Computed values

Cu2InBSe4 in I-4; HSE06+D3; computed smallest direct band-gap energy Eg,dir 1.94 eV; computed SOC-corrected band gap 1.84 eV; ρ 5.93 g/cm3; decomposition energy ΔEd (compound minus competing phases) 24 meV atom⁻¹
Ag8Zn4Sc3NbF28 in P1; HSE06; computed smallest direct band-gap energy Eg,dir 2.04 eV